Simulation summary

Formula, Space group, Theory, Shear elastic modulus [GPa], Tensile modulus [GPa]
NaSr7Cu8O16, "I4/mmm, tetragonal", r²SCAN+U, 67, 168
Mo4Cr, I4/m, r2SCAN, 119, 303
Zr3Bi2Te, "Cmcm, orthorhombic", r²SCAN+rVV10, 63, 155
CrOF, Pmmn, r2SCAN, 52, 123
MnFe3Si8, P4/mmm, r2SCAN, 125, 307
Ag2CdSiTe3S, "Cm, monoclinic", r2SCAN, 15, 40
La3O3Se, "R-3, rhombohedral", r²SCAN+rVV10, 44, 113
B2 CoBe, -, r2SCAN, 120, 302
TiFe5, "F-43m, cubic", r2SCAN, 95, 238
Cd2Zn, "Fm-3m, cubic", r2SCAN, 17, 45
TiIrCu, "P63/mmc, hexagonal", r2SCAN, 79, 212
LiSc15C8, "P3m1, trigonal", r2SCAN, 30, 80